First-principles data

Within Meep, on r2SCAN+U with the gap of HSE06, tetragonal Mn₂GeO₆ (P4₂/mnm) is found to have an ER of the wire-grid polarizer (WGP) at 193 nm of 28.2 dB and a wire-grid polarizer transmittance at 193 nm of 28 %. Within Meep, on r2SCAN with the gap of HSE06, Ag3TaS4 (P-43m) (gap: HSE06, wavelength: 193, period: 100, width: 30, height: 150) is found to have an ER of the wire-grid polarizer (WGP) at 193 nm of 26.7 dB and a wire-grid polarizer transmittance at 193 nm of 31 %.